DFT results

r2SCAN run on NbGa3 (I4/mmm), r2SCAN structure finished: mean Fermi velocity = 4.97 ×10⁵ m/s
r2SCAN run on 3C-SiC (F-43m) with In on 1.56% of the Si sites (7.6×10²⁰ cm⁻³), periodic array of neutral dopants, at the undoped r2SCAN lattice, site symmetry -43m (remark: not checked against measurements) finished: mean nearest-neighbor distance of In = 2.124 Å, displacement of In from the lattice site = 0.00 Å, magnetic moment per dopant = 0.88 μB, mean nearest-neighbor distance of the replaced atom in the undoped host = 1.887 Å
ωB97M-V//ωB97X-D3(BJ) run on encounter complex for gas-phase conversion of RhCl(CO)2 and SiH2I2 into RhI(CO)2 and SiH2ClI by ligand exchange, singlet (remark: not checked against measurements) finished: enthalpy at 298 K relative to the separated reactants = -92.3 kJ/mol
LAK on r²SCAN geometries run on glassy InGaZnO4, Zn atom (bonded to 4 O; to 5 O without the defect; 2.35 Å from the defect) at an O vacancy (charge +2; the missing O was bonded to 1 In and 2 Zn; nearest metals In at 2.2 Å, Zn at 2.4 Å, Zn at 2.5 Å, Ga at 2.7 Å and Ga at 2.8 Å) (remark: such values missed their lab check; a learned potential made the glass) finished: quadrupole coupling C_Q of ⁶⁷Zn = -16.6 MHz
scalar-relativistic PBE0 run on two-atom system of uncharged Co and Ta in free space, lowest electronic state found, spin-unrestricted (remark: unlike r2SCAN's) finished: net number of unpaired spins (0.7 Å apart) = 2, net number of unpaired spins (1.2 Å apart) = 2
HSE06 run on Ge dangling bond, two Ge and one Si backbonds, near the SiO2/Si0.25Ge0.75(001) interface with relaxed Si0.25Ge0.75, 0.5 Å into the Si0.25Ge0.75 from interface 2, total charge 0, reaction: Ge• + H2 → Ge-H + H (remark: one path at one site in one model; the released atom ends up bonded, not free; more than one step, with one saddle converged; this method missed its lab check) finished: energy of the transition state relative to the neutral dangling bond alone and H2 in the gas = 1.45 eV
r²SCAN+rVV10 run on wurtzite AlN doped with O (6.25% of anion sites), charge-compensated by cation vacancies (2.08% of cation sites), stress-free, Al47N45O3 cell finished: longitudinal sound speed along c at open circuit = 10.98 km/s
transition-state theory on r²SCAN+rVV10 run on bare Ru(0001), reaction Hf(NMe2)4 → Hf(NMe2)3* + NMe2* (Hf(NMe2)4 = tetrakis(dimethylamido)hafnium) at a full inhibitor layer of CF3COOH (bound by CF3COOH → C2O2F3* + ½ H2; 6.3 per nm²), less one molecule per cell,, 1.57 nm² cell, gas at 10 Pa (remark: not checked against measurements; the adsorbed precursor is ionized, so this holds only at about one per cell; the inhibitors move aside, over an unknown barrier; with estimated vibrations) finished: log10 of the net rate per site in s⁻¹, ignoring competing reactions (150 °C) = -15.4, log10 of the net rate per site in s⁻¹, ignoring competing reactions (250 °C) = -13.7, log10 of the net rate per site in s⁻¹, ignoring competing reactions (350 °C) = -12.6
LAK + Boltzmann transport with a constant relaxation time run on Mg2Cu (#70), r2SCAN structure, axes a < b < c (remark: the same calculation in r2SCAN missed its lab check on Hall coefficients for a constant mean free path) finished: ordinary weak-field Hall coefficient at 295 K (negative if electron-like) (field along a) = -0.148 ×10⁻¹⁰ m³/C, ordinary weak-field Hall coefficient at 295 K (negative if electron-like) (field along b) = 0.253 ×10⁻¹⁰ m³/C, ordinary weak-field Hall coefficient at 295 K (negative if electron-like) (field along c) = -2.15 ×10⁻¹⁰ m³/C, ordinary weak-field Hall coefficient at 295 K (negative if electron-like) (averaged over directions) = -0.680 ×10⁻¹⁰ m³/C
r²SCAN with HSE06 band edges run on InAl7N8 (#8), interstitial W atom, an ordered alloy (remark: a lower state may be missing; an unsure finite-size correction; such peaks were too low in GaN) finished: emission peak if radiative (electron capture at charge +3) = 1.85 eV
r²SCAN + spin-orbit coupling + Boltzmann transport with a constant mean free path run on Hf2Pd (Fd-3m), r2SCAN structure (remark: not checked against measurements; it has a gap, or nearly one, in some functional, so may be no metal) finished: transverse orbital magnetoresistance Δρ/ρ (averaged over three axes, with field times mean free path at 100 T nm) = 1.4 %, transverse orbital magnetoresistance Δρ/ρ (averaged over three axes, with field times mean free path at 1000 T nm) = 50 %, longitudinal orbital magnetoresistance Δρ/ρ (averaged over three axes, with field times mean free path at 100 T nm) = 0.51 %, longitudinal orbital magnetoresistance Δρ/ρ (averaged over three axes, with field times mean free path at 1000 T nm) = 8.7 %
harmonic transition-state theory on r²SCAN+rVV10//rev-vdW-DF2 run on N2H4* → NH2NH* + H* on Ir(111) (remark: the same calculation in rev-vdW-DF2 missed its lab check on barriers) finished: log10 of the forward rate constant in s⁻¹ (200 °C) = 6.6, log10 of the forward rate constant in s⁻¹ (300 °C) = 7.7, log10 of the forward rate constant in s⁻¹ (400 °C) = 8.4, log10 of the backward rate constant in s⁻¹ (300 °C, per site at unit coverages) = 3.5, log10 of the reaction probability per collision from the gas (300 °C) = 0.0
r²SCAN with HSE06 band edges run on sellaite (magnesium difluoride), H incorporated on the F sublattice finished: highest stable charge = 2 e, lowest stable charge = 0.00 e
RPBE run on three-coordinated Si bonded to one Ge, one O and one Si near the interface of HfO2/SiO2 on Si0.5Ge0.5(001) biaxially strained to Si, 0.7 Å into the Si0.5Ge0.5 from interface 1, the upper (001) face of Si0.5Ge0.5 against SiO2, total charge 0, reaction: Si• + H2O → Si-OH + H (remark: one path at one site in one model; the released atom ends up bonded, not free; not checked against measurements) finished: energy of the initial state relative to the neutral dangling bond alone and H2O in the gas = -0.98 eV, energy of the transition state relative to the neutral dangling bond alone and H2O in the gas = 0.79 eV
r²SCAN + Landauer transport run on Si impurity at the bcc Mo Σ9 (114)[1-10] symmetric tilt GB, substituting for Mo, 1.19 solute atoms per nm² (remark: this method missed its lab check on pure metals' clean boundaries) finished: specific resistance added to the clean boundary's = -0.036 fΩ m², specific resistance = 0.854 fΩ m², mean electron reflection probability = 51.2 %, Landauer conductance per area = 0.5996 ×10¹⁵ S/m²
TASK run on Ga dangling bond (backed by three N) with added Cl near the interface of Al2O3 on Al0.25Ga0.75N(0001), 0.8 Å into the Al0.25Ga0.75N from interface 1, the Ga face, (0001), of Al0.25Ga0.75N against Al2O3 (remark: one site in one model; one charge is only metastable; a lower structure may be missing; the same calculation in HSE06 missed its lab check) finished: transition level above valence band of Al0.25Ga0.75N (+1/0) = -0.52 eV
ωB97M-V//ωB97X-D3(BJ) run on gaseous RuI2(CO)4, name: tetracarbonyldiiodoruthenium finished: root-mean-square radius of the extra electron's orbital in the fragmented anion = 2.0 Å
r2SCAN run on In-Ga-Zn oxide (amorphous, 1:3:2 metal atomic ratio), O atom (bonded to 2 In, 1 Ga and 1 Zn; 2.54 Å from the defect) at interstitial H (charge +1; as a hydroxyl; nearest metals Ga at 2.5 Å, Zn at 2.6 Å, Zn at 2.6 Å, Zn at 2.7 Å and Zn at 2.7 Å) (remark: such values missed their lab check; a learned potential made the glass) finished: quadrupole coupling C_Q of ¹⁷O = -3.19 MHz, field-gradient asymmetry η = 0.73
PBE0-D3(BJ)/SMD//B3LYP-D4 run on aqueous-phase reaction of HF, aided by H3O⁺, with the silicon nitride model compound SiF3-NH2 to break the Si–N bond, 3 further explicit waters, etchant at 1 mol/L, its parts already together, a second alternative to the lowest path found, associative path (remark: this method missed its lab check; rough, as a constrained structure stands in for a saddle; ωB97M-V's Si-N barriers are far below those from measured etch rates) finished: Gibbs energy barrier at 25 °C (largest rise from the reactants or any minimum reached first) = 75.6 kJ/mol
r2SCAN run on cubic Y2O3 (Ia-3), Ge on Y's site next to N on O's site, charge 0, C1 symmetry, local vibrational mode: the only one found about its light atoms, mainly a stretch of Ge-N (remark: the defect has a further local mode, which wasn't calculated) finished: share of the mode's kinetic energy (on the defect's N) = 0.81, share of the mode's kinetic energy (on a Ge 1.83 Å from the defect's N) = 0.07, share of the mode's kinetic energy (on an O 2.97 Å from the defect's N) = 0.03, angle of the motion from a ⟨111⟩ direction (for the defect's N) = 8 degrees
r2SCAN run on Al adatom on Al/Au-terminated fluorite AuAl2(110), ideal cut (remark: this method missed its lab check on pure metals' adatoms; this ideal face wouldn't be stable in equilibrium) finished: migration barrier (along [-110]) = 0.77 eV, migration barrier (across [-110]) = 1.26 eV
r²SCAN-D4//rev-vdW-DF2 run on solid W(C5H5)(CF3)(CO)3 (CF3 has SMILES F[C-](F)F), molecular crystal, space group P1, 1 formula unit per primitive cell, hypothetical packing copied from the Mo analogue (remark: the same calculation in rev-vdW-DF2 missed its lab check on differences between like compounds; melting and decomposition are ignored; this method overstates metal-organics' vapor pressures, on average over tenfold) finished: log10 of the vapor pressure in Pa (25 °C) = 0.0, log10 of the vapor pressure in Pa (50 °C) = 1.2, log10 of the vapor pressure in Pa (100 °C) = 3.1, log10 of the vapor pressure in Pa (150 °C) = 4.6, sublimation temperature at a vapor pressure of 1 Torr = 346 K
optB88-vdW//rev-vdW-DF2 run on Ti(N(CH3)2)2(C2H5)Cl adsorbed on Al-terminated γ-TiAl(110) (remark: the same calculation in rev-vdW-DF2 missed its lab check) finished: formation energy (against Ti(s), CH4(g), NH3(g), HCl(g) and H2(g)) = 0.27 eV
B3LYP-D4/C-PCM with no outer waters run on [Ti(C2O4)2(OH)2]²⁻(aq), distorted octahedral, singlet, ligand bound by 4 carboxyl O; ligand, in any protonation state: oxalate finished: O-H bond length of the most positive H = 0.970 Å, zero-point energy = 205.2 kJ/mol, coordination number of Ti = 6